Computed values

Q: What does RPBE//rev-vdW-DF2 give for Al(Me-amd)(CH3)2(ads) → Al(CH3)2(ads) + Me-amd(ads) on IrAl(110) (Al/Ir-terminated) (Me-amd: N,N'-dimethylacetamidinate)?
A: The forward activation barrier from the adsorbed reactant is 0.19 eV and the E_a,app (from the gas-phase reactant) is 0.03 eV.